Relaxed structures from a DFT study of Sc on Al's site next to Y on Al's site in AlN (P63mc)

They can include metastable forms and reference structures, such as a clean host or a free molecule. Learned potentials proposed many of the starting structures, and made any amorphous part.

A periodic cell (Al148N150ScY, charge +1, net moment 1 μB), relaxed in HSE06:
300
Lattice="15.5237 0 0 -7.7618 13.4439 0 0 0 14.9044" pbc="T T T"
Al 6.216 7.155 -0.001
N 1.555 9.623 1.829
N -0.392 12.773 1.756
N 0.003 1.796 1.893
N 3.093 1.8 1.892
N 6.166 1.835 1.879
N 9.31 1.786 1.896
N 12.447 1.833 1.894
N -1.549 4.48 1.896
N 1.551 4.474 1.893
N 4.651 4.48 1.891
N 7.761 4.482 1.899
N 10.869 4.484 1.894
N -0.02 7.118 1.893
N 3.124 7.125 1.892
N -3.104 7.168 1.894
N 6.214 7.163 1.899
N 9.316 7.169 1.894
N -4.653 9.859 1.896
N -1.536 9.867 1.894
N 4.66 9.852 1.897
N 7.767 9.856 1.896
N -6.211 12.553 1.894
N -3.166 12.566 1.881
N 3.277 12.643 1.892
N 6.256 12.55 1.895
Y 1.432 11.684 2.372
Al 1.546 0.9 2.482
Al 4.629 0.914 2.484
Al 13.981 0.9 2.481
Al 7.713 1.049 2.52
Al 10.919 0.95 2.499
Al 0 3.584 2.482
Al 3.098 3.588 2.482
Al 6.196 3.623 2.489
Al 9.321 3.603 2.486
Al 12.429 3.605 2.49
Al -1.564 6.254 2.49
Al 1.555 6.259 2.479
Al 4.668 6.261 2.487
Al 7.767 6.278 2.485
Al 10.865 6.276 2.481
Al -3.111 8.95 2.481
Al -0.017 8.879 2.49
Al 3.134 8.898 2.486
Al 6.219 8.956 2.485
Al 9.315 8.957 2.481
Al -4.697 11.643 2.49
Al -1.714 11.619 2.52
Al 7.778 11.646 2.49
Al 4.723 11.651 2.496
N 1.553 0.896 4.379
N 4.658 0.896 4.379
N 7.761 0.894 4.389
N 10.869 0.905 4.395
N 13.97 0.895 4.383
N 0 3.585 4.379
N 3.106 3.585 4.378
N 6.21 3.584 4.381
N 9.314 3.581 4.382
N 12.42 3.589 4.386
N -1.555 6.273 4.385
N 1.553 6.273 4.379
N 4.661 6.27 4.383
N 7.765 6.273 4.38
N 10.867 6.275 4.377
N -3.099 8.966 4.377
N 0.002 8.96 4.386
N 3.105 8.96 4.387
N 6.211 8.961 4.383
N 9.318 8.962 4.377
N 4.666 11.648 4.395
N 7.768 11.649 4.386
N -4.655 11.651 4.382
N -1.55 11.654 4.387
N 1.542 11.654 4.556
Al 0 1.794 4.966
Al 3.099 1.796 4.968
Al 6.198 1.801 4.985
Al 9.324 1.797 4.99
Al 12.426 1.799 4.98
Al -1.55 4.481 4.972
Al 1.552 4.48 4.966
Al 4.654 4.482 4.972
Al 7.763 4.484 4.97
Al 10.868 4.485 4.969
Al -3.105 7.168 4.968
Al 0.001 7.16 4.975
Al 3.107 7.164 4.972
Al 6.212 7.169 4.968
Al 9.316 7.17 4.967
Al -1.549 9.849 4.983
Al 1.557 9.838 5.023
Al -4.657 9.856 4.968
Al 4.66 9.857 4.979
Al 7.765 9.856 4.968
Al 6.217 12.547 4.978
Al -6.211 12.55 4.972
Al -3.117 12.554 4.985
Al 3.125 12.556 5.01
Al -0.018 12.559 5.053
N 0.001 1.794 6.86
N 3.104 1.793 6.862
N 6.208 1.795 6.872
N 9.313 1.789 6.884
N 12.418 1.795 6.876
N -1.551 4.482 6.865
N 1.552 4.481 6.861
N 4.656 4.48 6.864
N 7.761 4.481 6.863
N 10.865 4.483 6.863
N -3.106 7.171 6.862
N -0.001 7.169 6.868
N 3.106 7.167 6.867
N 6.21 7.169 6.863
N 9.315 7.17 6.862
N 1.552 9.845 6.909
N -4.656 9.858 6.862
N -1.551 9.862 6.875
N 4.656 9.86 6.879
N 7.764 9.857 6.862
N -6.208 12.549 6.864
N -3.106 12.548 6.873
N 6.211 12.547 6.875
N -0.017 12.558 6.923
N 3.118 12.556 6.904
Al 1.551 0.898 7.449
Al 0.001 3.585 7.449
Al 7.763 6.276 7.449
Al 6.214 8.96 7.449
Al 7.765 11.648 7.449
Al 4.651 0.9 7.456
Al 7.756 0.908 7.482
Al 10.872 0.898 7.479
Al 13.976 0.899 7.451
Al 3.102 3.586 7.45
Al 6.208 3.592 7.453
Al 9.315 3.592 7.452
Al 12.419 3.59 7.45
Al -1.555 6.272 7.45
Al 1.553 6.271 7.451
Al 4.659 6.273 7.45
Al 10.865 6.276 7.451
Al -3.109 8.96 7.453
Al -0.004 8.954 7.471
Al 3.11 8.953 7.469
Al 9.314 8.961 7.45
Al -4.663 11.648 7.452
Al -1.565 11.648 7.481
Al 1.559 11.652 7.463
Al 4.662 11.652 7.476
N 1.551 0.898 9.345
N 4.651 0.9 9.347
N 13.976 0.9 9.342
N 0 3.586 9.345
N 3.103 3.586 9.345
N 6.207 3.59 9.346
N 9.313 3.594 9.343
N 12.417 3.591 9.344
N -1.556 6.275 9.344
N 1.551 6.272 9.345
N 4.657 6.274 9.345
N 7.763 6.275 9.343
N 10.865 6.276 9.346
N -3.11 8.961 9.346
N 6.215 8.96 9.342
N 9.314 8.962 9.346
N -4.662 11.649 9.344
N 7.765 11.648 9.342
N 7.755 0.902 9.371
N 10.867 0.893 9.383
N -0.005 8.96 9.363
N 3.104 8.958 9.361
N -1.56 11.65 9.372
N 1.554 11.656 9.38
N 4.653 11.654 9.381
Al 0.001 1.796 9.933
Al 3.098 1.797 9.932
Al 6.196 1.803 9.933
Al 9.31 1.809 9.927
Al 12.431 1.802 9.927
Al -1.551 4.483 9.929
Al 1.55 4.481 9.933
Al 4.653 4.484 9.931
Al 7.76 4.487 9.93
Al 10.867 4.486 9.932
Al -3.107 7.168 9.932
Al -0.002 7.161 9.932
Al 3.104 7.162 9.933
Al 6.211 7.168 9.929
Al 9.313 7.171 9.932
Al -1.562 9.85 9.934
Al 4.664 9.846 9.927
Al -4.661 9.857 9.932
Al 1.551 9.853 9.939
Al 7.763 9.857 9.931
Al -6.212 12.549 9.928
Al -0.006 12.55 9.943
Al -3.12 12.553 9.93
Al 6.222 12.554 9.925
Al 3.103 12.546 9.98
N 0.001 1.796 11.83
N 3.097 1.798 11.829
N 6.192 1.805 11.826
N 9.301 1.817 11.812
N 12.438 1.809 11.814
N -1.548 4.484 11.823
N 1.55 4.481 11.829
N 4.651 4.484 11.826
N 7.756 4.488 11.826
N 10.866 4.485 11.83
N -3.107 7.169 11.829
N -0.002 7.158 11.824
N 3.103 7.161 11.827
N 6.21 7.164 11.825
N 9.313 7.17 11.83
N -1.564 9.85 11.826
N 1.546 9.848 11.846
N 4.666 9.836 11.812
N -4.66 9.858 11.829
N 7.763 9.858 11.829
N -6.21 12.553 11.822
N -3.126 12.557 11.821
N 6.231 12.558 11.812
N 3.1 12.546 11.941
N -0.019 12.553 11.857
Al 1.549 0.898 12.413
Al 4.644 0.903 12.408
Al 7.753 0.929 12.379
Al 13.976 0.9 12.413
Al 10.869 0.966 12.383
Al -0.001 3.587 12.414
Al 3.101 3.588 12.413
Al 6.203 3.599 12.409
Al 9.309 3.606 12.416
Al 12.425 3.599 12.413
Al -1.556 6.27 12.412
Al 1.551 6.269 12.415
Al 4.658 6.273 12.412
Al 7.761 6.277 12.415
Al 10.865 6.277 12.416
Al -0.018 8.941 12.402
Al 3.117 8.95 12.401
Al 6.219 8.95 12.416
Al -3.116 8.956 12.417
Al 9.313 8.961 12.416
Al -1.595 11.64 12.379
Al 1.508 11.623 12.433
Al 4.719 11.617 12.382
Al -4.671 11.65 12.409
Al 7.773 11.65 12.412
N 1.551 0.898 14.313
N 4.648 0.902 14.311
N 7.75 0.941 14.277
N 13.967 0.894 14.316
N 10.869 1.095 14.254
N 0 3.587 14.314
N 3.103 3.588 14.312
N 6.203 3.602 14.308
N 9.298 3.627 14.315
N 12.434 3.627 14.307
N -1.56 6.271 14.307
N 1.552 6.272 14.315
N 4.662 6.271 14.31
N 7.764 6.276 14.313
N 10.865 6.281 14.313
N -0.041 8.919 14.292
N 6.237 8.928 14.314
N -3.114 8.958 14.317
N 3.125 8.951 14.294
N 9.319 8.958 14.314
N -4.672 11.646 14.306
N -1.634 11.636 14.273
N 4.835 11.553 14.251
N 7.804 11.644 14.307
N 1.393 11.577 14.388
Al -0.127 12.589 14.73
Sc 3.173 12.581 14.744
Al 0.001 1.796 14.9
Al 3.094 1.801 14.898
Al 6.187 1.82 14.877
Al 9.299 1.85 14.886
Al 12.444 1.855 14.9
Al -1.544 4.493 14.902
Al 1.551 4.479 14.9
Al 4.649 4.486 14.896
Al 7.751 4.499 14.901
Al 10.869 4.494 14.896
Al -0.013 7.142 14.899
Al -3.107 7.166 14.897
Al 3.112 7.155 14.899
Al 9.314 7.17 14.898
Al 1.526 9.746 14.861
Al -1.565 9.849 14.881
Al 4.697 9.816 14.897
Al -4.663 9.857 14.896
Al 7.771 9.853 14.897
Al 6.274 12.538 14.901
Al -6.202 12.551 14.9
Al -3.15 12.555 14.88

A periodic cell (Al148N150ScY), relaxed in HSE06:
300
Lattice="15.5237 0 0 -7.7618 13.4439 0 0 0 14.9044" pbc="T T T"
Al 0.003 1.795 -0.001
Al 3.101 1.797 -0.001
Al 12.441 1.854 -0.001
Al -1.545 4.493 0.001
Al 1.553 4.477 -0.001
Al 7.75 4.496 0.002
Al 6.215 7.154 0.002
Al -6.196 12.55 0.001
Al 6.273 12.538 -0.001
N 1.549 9.576 1.806
N -0.248 12.688 1.806
N 0.006 1.797 1.896
N 3.095 1.798 1.896
N 6.171 1.844 1.893
N 9.309 1.793 1.899
N 12.454 1.846 1.896
N -1.55 4.482 1.899
N 1.552 4.471 1.896
N 4.653 4.48 1.895
N 7.758 4.488 1.902
N 10.865 4.486 1.899
N -0.026 7.11 1.895
N 3.129 7.112 1.893
N -3.108 7.169 1.898
N 6.212 7.165 1.902
N 9.313 7.17 1.896
N -4.66 9.858 1.898
N -1.545 9.864 1.896
N 4.654 9.855 1.899
N 7.764 9.856 1.899
N -6.209 12.551 1.899
N -3.171 12.556 1.895
N 6.272 12.553 1.896
N 3.328 12.678 1.867
Y 1.528 11.638 2.426
Al 1.551 0.898 2.483
Al 4.643 0.905 2.478
Al 13.981 0.903 2.481
Al 7.704 0.955 2.478
Al 10.916 0.96 2.49
Al 0 3.585 2.483
Al 3.103 3.585 2.482
Al 6.199 3.608 2.489
Al 9.312 3.593 2.486
Al 12.427 3.61 2.492
Al -1.569 6.256 2.491
Al 1.552 6.258 2.478
Al 4.67 6.255 2.489
Al 7.765 6.277 2.487
Al 10.862 6.278 2.483
Al -0.025 8.882 2.479
Al 3.126 8.885 2.478
Al -3.107 8.962 2.481
Al 6.214 8.958 2.486
Al 9.315 8.958 2.483
Al -4.682 11.648 2.491
Al 7.787 11.647 2.492
Al -1.636 11.672 2.479
Al 4.736 11.664 2.49
N 1.552 0.896 4.382
N 4.656 0.898 4.38
N 7.758 0.897 4.385
N 10.87 0.906 4.394
N 13.97 0.897 4.385
N -0.001 3.586 4.382
N 3.105 3.586 4.381
N 6.208 3.59 4.386
N 9.313 3.586 4.385
N 12.419 3.592 4.389
N -1.557 6.273 4.388
N 1.552 6.273 4.38
N 4.66 6.271 4.386
N 7.763 6.276 4.384
N 10.865 6.276 4.381
N -3.103 8.965 4.38
N 0.003 8.96 4.384
N 3.102 8.961 4.385
N 6.208 8.963 4.385
N 9.315 8.961 4.381
N -4.661 11.649 4.388
N 7.767 11.649 4.389
N -1.554 11.656 4.384
N 4.666 11.651 4.394
N 1.551 11.652 4.618
Al 0.001 1.794 4.966
Al 3.103 1.794 4.966
Al 6.204 1.798 4.971
Al 9.313 1.793 4.976
Al 12.423 1.8 4.978
Al -1.551 4.482 4.972
Al 1.552 4.48 4.966
Al 4.655 4.481 4.972
Al 7.761 4.484 4.969
Al 10.865 4.485 4.969
Al -3.107 7.172 4.968
Al -0.002 7.165 4.971
Al 3.106 7.164 4.971
Al 6.21 7.17 4.969
Al 9.314 7.171 4.968
Al 1.553 9.833 5.038
Al -4.658 9.857 4.968
Al -1.551 9.861 4.969
Al 4.656 9.859 4.976
Al 7.763 9.857 4.969
Al -6.209 12.55 4.972
Al 6.217 12.548 4.978
Al -3.111 12.55 4.971
Al -0.023 12.562 5.038
Al 3.13 12.563 5.028
N 0.001 1.794 6.862
N 3.103 1.794 6.863
N 6.206 1.797 6.867
N 9.314 1.791 6.879
N 12.419 1.797 6.876
N -1.551 4.482 6.867
N 1.552 4.481 6.863
N 4.655 4.481 6.867
N 7.76 4.483 6.864
N 10.865 4.485 6.864
N -3.107 7.171 6.864
N -0.002 7.167 6.868
N 3.106 7.166 6.867
N 6.209 7.17 6.865
N 9.314 7.171 6.864
N 1.552 9.835 6.921
N -4.658 9.858 6.864
N -1.552 9.86 6.87
N 4.655 9.861 6.879
N 7.763 9.858 6.864
N -3.109 12.549 6.868
N 6.213 12.547 6.876
N -6.209 12.55 6.867
N -0.022 12.561 6.921
N 3.128 12.562 6.916
Al 9.313 3.59 7.449
Al -1.556 6.273 7.45
Al 7.762 6.275 7.45
Al -3.107 8.962 7.45
Al 6.213 8.961 7.449
Al -4.66 11.65 7.45
Al 1.556 11.654 7.446
Al 1.552 0.898 7.45
Al 4.654 0.899 7.45
Al 7.754 0.908 7.472
Al 10.871 0.903 7.481
Al 13.975 0.899 7.451
Al 0.001 3.585 7.45
Al 3.103 3.585 7.451
Al 6.207 3.589 7.451
Al 12.419 3.591 7.45
Al 1.552 6.271 7.451
Al 4.658 6.272 7.451
Al 10.865 6.276 7.451
Al -0.009 8.953 7.471
Al 3.11 8.951 7.472
Al 9.314 8.962 7.451
Al -1.566 11.65 7.471
Al 7.766 11.649 7.45
Al 4.665 11.653 7.481
N 1.552 0.898 9.346
N 4.653 0.899 9.345
N 13.977 0.9 9.343
N 0 3.585 9.346
N 3.103 3.585 9.347
N 6.208 3.588 9.346
N 9.313 3.593 9.342
N 12.418 3.592 9.344
N -1.556 6.274 9.344
N 1.551 6.271 9.345
N 4.658 6.272 9.346
N 7.763 6.275 9.345
N 10.865 6.276 9.347
N -3.11 8.961 9.345
N 6.215 8.959 9.342
N 9.314 8.962 9.347
N -4.66 11.65 9.344
N 7.766 11.648 9.344
N 7.755 0.903 9.362
N 10.867 0.896 9.383
N -0.008 8.958 9.362
N 3.107 8.955 9.362
N -1.561 11.649 9.362
N 1.556 11.655 9.367
N 4.657 11.653 9.383
Al 0.003 1.795 9.935
Al 3.102 1.794 9.934
Al 6.2 1.798 9.935
Al 9.306 1.806 9.929
Al 12.431 1.802 9.928
Al -1.552 4.483 9.93
Al 1.552 4.48 9.934
Al 4.655 4.481 9.932
Al 7.76 4.485 9.931
Al 10.865 4.485 9.934
Al -3.107 7.17 9.933
Al -0.002 7.161 9.932
Al 3.104 7.161 9.935
Al 6.211 7.168 9.931
Al 9.313 7.171 9.934
Al 4.664 9.846 9.929
Al -4.659 9.858 9.933
Al -1.562 9.854 9.936
Al 1.55 9.855 9.934
Al 7.763 9.858 9.934
Al -6.208 12.549 9.93
Al -0.005 12.549 9.934
Al -3.114 12.551 9.932
Al 6.223 12.554 9.928
Al 3.1 12.546 9.976
N 0.003 1.796 11.832
N 3.102 1.795 11.831
N 6.197 1.799 11.827
N 9.298 1.815 11.812
N 12.44 1.81 11.814
N -1.548 4.484 11.824
N 1.552 4.479 11.831
N 4.654 4.48 11.828
N 7.756 4.487 11.826
N 10.865 4.484 11.831
N -3.107 7.169 11.83
N -0.002 7.155 11.822
N 3.104 7.157 11.828
N 6.21 7.164 11.826
N 9.313 7.17 11.831
N 1.547 9.845 11.836
N 4.668 9.835 11.812
N -4.66 9.859 11.83
N -1.563 9.853 11.825
N 7.763 9.858 11.831
N -6.206 12.551 11.824
N -3.119 12.555 11.822
N -0.015 12.551 11.836
N 6.234 12.559 11.814
N 3.101 12.547 11.931
Al 1.553 0.897 12.417
Al 4.651 0.899 12.417
Al 7.755 0.912 12.399
Al 13.976 0.9 12.416
Al 10.867 0.965 12.382
Al 0 3.587 12.417
Al 3.104 3.585 12.417
Al 6.206 3.59 12.415
Al 9.307 3.601 12.42
Al 12.424 3.598 12.416
Al -1.556 6.271 12.415
Al 1.551 6.269 12.418
Al 4.659 6.27 12.415
Al 7.761 6.274 12.418
Al 10.865 6.276 12.419
Al -0.019 8.943 12.4
Al 3.114 8.95 12.399
Al -3.112 8.959 12.42
Al 6.219 8.95 12.42
Al 9.315 8.962 12.419
Al -1.579 11.646 12.4
Al 1.503 11.624 12.438
Al 4.716 11.619 12.382
Al -4.662 11.651 12.415
Al 7.775 11.651 12.416
N 10.87 1.102 14.248
N 4.836 11.553 14.248
N 1.553 0.897 14.316
N 4.652 0.899 14.317
N 7.756 0.927 14.288
N 13.969 0.896 14.318
N 0 3.586 14.316
N 3.104 3.586 14.315
N 6.205 3.596 14.311
N 9.297 3.627 14.316
N 12.434 3.629 14.309
N -1.561 6.27 14.309
N 1.551 6.269 14.317
N 4.663 6.266 14.311
N 7.764 6.276 14.315
N 10.864 6.281 14.315
N -0.046 8.913 14.284
N 3.128 8.944 14.288
N 6.237 8.928 14.316
N -3.115 8.957 14.318
N 9.318 8.959 14.315
N -4.666 11.647 14.309
N -1.619 11.638 14.284
N 7.806 11.644 14.309
N 1.404 11.567 14.361
Sc 3.164 12.582 14.742
Al 6.198 1.808 14.9
Al 9.295 1.845 14.895
Al 4.654 4.48 14.902
Al 10.866 4.493 14.9
Al -0.014 7.144 14.902
Al -3.107 7.169 14.901
Al 3.112 7.153 14.9
Al 9.314 7.171 14.901
Al 1.522 9.748 14.855
Al 4.692 9.818 14.895
Al -4.66 9.859 14.901
Al -1.562 9.854 14.89
Al 7.771 9.854 14.9
Al -3.135 12.55 14.902
Al -0.112 12.578 14.855

A periodic cell (Al148N150ScY, charge -1, net moment 1 μB), relaxed in HSE06:
300
Lattice="15.5237 0 0 -7.7618 13.4439 0 0 0 14.9044" pbc="T T T"
Al 0 1.791 -0.001
Al 3.1 1.794 0
Al 9.298 1.819 0.002
Al -1.534 4.501 0.007
Al 1.552 4.474 0.001
Al 4.64 4.495 0.005
Al 7.754 4.491 0.002
Al -0.008 7.145 0.006
Al 6.218 7.146 0.003
Al -3.107 7.159 0.001
Al 3.109 7.153 0.002
Al 9.316 7.168 -0.001
Al -6.197 12.551 0.005
N -0.003 1.792 1.899
N 3.103 1.794 1.9
N 6.208 1.8 1.898
N 9.315 1.821 1.935
N 12.415 1.797 1.896
N -1.546 4.484 1.905
N 1.552 4.479 1.9
N 4.649 4.485 1.904
N 7.754 4.49 1.906
N 10.871 4.489 1.904
N -3.103 7.167 1.901
N 0.001 7.166 1.906
N 3.103 7.17 1.904
N 6.208 7.165 1.903
N 9.314 7.171 1.9
N -4.658 9.859 1.899
N -1.557 9.854 1.903
N 1.552 9.864 1.9
N 4.663 9.857 1.901
N 7.763 9.858 1.898
N -3.117 12.548 1.904
N 6.216 12.543 1.899
N -6.209 12.551 1.904
N -0.029 12.548 2.089
N 3.129 12.549 2.181
Al 1.551 0.897 2.484
Al 4.66 0.896 2.482
Al 7.768 0.915 2.529
Al 13.964 0.893 2.482
Al 0 3.583 2.485
Al 3.103 3.584 2.486
Al 6.206 3.59 2.486
Al 9.313 3.604 2.493
Al 12.42 3.591 2.486
Al -1.552 6.275 2.489
Al 1.552 6.272 2.485
Al 4.655 6.275 2.488
Al 7.761 6.277 2.487
Al 10.868 6.277 2.484
Al -3.106 8.959 2.483
Al -0.001 8.966 2.486
Al 3.105 8.969 2.485
Al 6.213 8.958 2.485
Al 9.315 8.963 2.482
Al -1.579 11.641 2.526
Al 7.767 11.65 2.487
Al -4.661 11.651 2.487
Al 10.857 0.927 2.559
Al 4.69 11.635 2.557
Al 1.539 11.656 2.57
N 1.552 0.897 4.381
N 4.655 0.897 4.385
N 7.76 0.921 4.427
N 10.867 0.932 4.446
N 13.97 0.895 4.386
N 0.001 3.585 4.382
N 3.103 3.586 4.382
N 6.205 3.592 4.385
N 9.313 3.604 4.396
N 12.423 3.592 4.386
N -1.553 6.275 4.385
N 1.552 6.271 4.382
N 4.657 6.275 4.384
N 7.762 6.279 4.384
N 10.867 6.279 4.382
N -3.109 8.959 4.383
N -0.002 8.96 4.389
N 3.107 8.963 4.39
N 6.214 8.958 4.384
N 9.315 8.963 4.381
N -1.581 11.639 4.422
N 4.694 11.632 4.442
N -4.663 11.65 4.385
N 7.768 11.651 4.385
N 1.542 11.63 4.459
Al 3.112 12.548 4.946
Al 0.001 1.793 4.965
Al 3.103 1.794 4.966
Al 6.201 1.802 4.979
Al 9.31 1.815 4.998
Al 12.428 1.805 4.989
Al -1.549 4.485 4.967
Al 1.552 4.481 4.968
Al 4.653 4.484 4.967
Al 7.758 4.489 4.968
Al 10.869 4.489 4.968
Al -3.106 7.171 4.969
Al 0 7.168 4.965
Al 3.104 7.168 4.965
Al 6.211 7.169 4.968
Al 9.315 7.172 4.968
Al 1.55 9.848 4.994
Al 4.665 9.846 4.989
Al -4.658 9.858 4.967
Al -1.559 9.852 4.979
Al 7.764 9.858 4.967
Al -6.208 12.549 4.968
Al -3.117 12.549 4.98
Al -0.014 12.549 4.964
Al 6.225 12.549 4.99
N 0.005 1.796 6.86
N 3.1 1.796 6.861
N 6.198 1.801 6.872
N 9.312 1.804 6.889
N 12.429 1.801 6.88
N -1.548 4.484 6.863
N 1.552 4.481 6.864
N 4.653 4.484 6.863
N 7.758 4.488 6.863
N 10.87 4.489 6.863
N -3.105 7.17 6.865
N 0 7.165 6.86
N 3.104 7.164 6.859
N 6.21 7.169 6.864
N 9.315 7.172 6.866
N 1.552 9.85 6.887
N -4.658 9.858 6.865
N -1.557 9.853 6.871
N 4.662 9.851 6.88
N 7.765 9.858 6.864
N -6.208 12.55 6.864
N 3.11 12.55 6.864
N -3.113 12.551 6.873
N -0.007 12.551 6.872
N 6.219 12.551 6.881
Al 4.65 0.899 7.45
Al 7.754 0.899 7.445
Al 10.871 0.895 7.446
Al 6.207 3.593 7.449
Al 9.314 3.599 7.448
Al -1.552 6.275 7.45
Al 1.552 6.272 7.449
Al 4.657 6.274 7.45
Al -0.006 8.955 7.448
Al 3.108 8.953 7.448
Al -1.556 11.651 7.447
Al 1.554 11.658 7.445
Al 4.656 11.653 7.449
Al 1.553 0.898 7.45
Al 13.981 0.901 7.452
Al 0.001 3.586 7.45
Al 3.103 3.586 7.451
Al 12.421 3.595 7.451
Al 7.762 6.276 7.453
Al 10.867 6.277 7.454
Al -3.108 8.961 7.454
Al 6.216 8.959 7.454
Al 9.316 8.962 7.454
Al 7.769 11.649 7.454
Al -4.66 11.65 7.453
N 1.553 0.897 9.346
N 4.647 0.898 9.339
N 7.751 0.903 9.337
N 10.874 0.898 9.347
N 13.984 0.9 9.337
N 0.001 3.585 9.346
N 3.104 3.585 9.347
N 6.208 3.597 9.34
N 9.314 3.604 9.335
N 12.42 3.599 9.34
N -1.553 6.275 9.344
N 1.552 6.271 9.345
N 4.658 6.274 9.344
N 7.764 6.277 9.348
N 10.867 6.277 9.35
N 3.112 8.948 9.33
N -3.109 8.96 9.348
N -0.01 8.951 9.332
N 6.219 8.958 9.345
N -4.66 11.648 9.346
N -1.558 11.649 9.344
N 7.771 11.646 9.344
N 9.316 8.962 9.35
N 1.555 11.655 9.358
N 4.66 11.65 9.353
Al 0.004 1.794 9.938
Al 3.103 1.793 9.937
Al 6.196 1.803 9.915
Al 9.309 1.807 9.896
Al 12.434 1.804 9.909
Al -1.55 4.485 9.934
Al 1.552 4.481 9.936
Al 4.655 4.484 9.934
Al 7.762 4.484 9.937
Al 10.866 4.485 9.938
Al -3.104 7.17 9.937
Al 0 7.167 9.934
Al 3.105 7.165 9.935
Al 6.211 7.167 9.936
Al 9.315 7.17 9.939
Al 1.553 9.838 9.894
Al 4.659 9.846 9.917
Al -4.656 9.859 9.939
Al -1.552 9.854 9.928
Al 7.765 9.857 9.938
Al -6.207 12.548 9.935
Al -3.109 12.55 9.928
Al -0.011 12.556 9.929
Al 6.221 12.551 9.918
Al 3.112 12.553 9.95
N 0.006 1.795 11.834
N 3.099 1.795 11.832
N 6.177 1.816 11.796
N 9.304 1.824 11.767
N 12.456 1.819 11.787
N -1.544 4.487 11.826
N 1.552 4.479 11.832
N 4.649 4.486 11.827
N 7.758 4.484 11.831
N 10.868 4.483 11.834
N -3.104 7.167 11.832
N 0 7.158 11.827
N 3.105 7.157 11.829
N 6.211 7.161 11.829
N 9.315 7.169 11.834
N -1.55 9.845 11.817
N 1.553 9.803 11.762
N 4.661 9.828 11.801
N -4.655 9.858 11.835
N 7.764 9.857 11.835
N -6.204 12.55 11.827
N -3.118 12.555 11.815
N -0.022 12.567 11.828
N 6.238 12.557 11.802
N 3.122 12.56 11.874
Al 1.528 11.593 12.332
Al 1.553 0.895 12.42
Al 4.655 0.898 12.414
Al 13.972 0.897 12.408
Al 7.749 0.951 12.367
Al 10.873 0.978 12.352
Al 0 3.586 12.419
Al 3.104 3.585 12.419
Al 6.202 3.594 12.419
Al 9.311 3.588 12.436
Al 12.427 3.597 12.418
Al -1.551 6.274 12.421
Al 1.552 6.27 12.419
Al 4.657 6.272 12.42
Al 7.763 6.271 12.424
Al 10.868 6.273 12.425
Al -3.102 8.959 12.424
Al 0.001 8.952 12.414
Al 3.104 8.954 12.409
Al 6.214 8.952 12.421
Al 9.318 8.961 12.424
Al -1.578 11.638 12.413
Al 4.714 11.616 12.382
Al -4.656 11.653 12.422
Al 7.773 11.651 12.419
N 1.461 11.395 14.135
N 7.711 1.12 14.212
N 10.901 1.211 14.183
N 4.898 11.505 14.223
N 1.551 0.898 14.32
N 4.644 0.899 14.318
N 13.971 0.891 14.317
N 0.003 3.583 14.319
N 3.1 3.584 14.318
N 6.178 3.635 14.316
N 9.304 3.64 14.329
N 12.455 3.652 14.315
N -1.552 6.272 14.318
N 1.552 6.261 14.321
N 4.655 6.271 14.319
N 7.766 6.275 14.319
N 10.866 6.279 14.319
N -3.123 8.933 14.319
N -0.033 8.9 14.314
N 3.127 8.923 14.314
N 6.247 8.909 14.316
N 9.32 8.956 14.319
N -4.68 11.648 14.317
N -1.7 11.571 14.271
N 7.818 11.644 14.314
Al 6.177 1.852 14.892
Al 12.449 1.877 14.889
Al 10.867 4.49 14.902
Al -1.574 9.837 14.895
Al 1.532 9.765 14.889
Al 4.705 9.805 14.892
Al -4.655 9.856 14.9
Al 7.771 9.851 14.898
Al -3.136 12.535 14.901
Al 6.275 12.521 14.894
Sc 0.029 12.62 14.892
Y 3.088 12.599 14.866
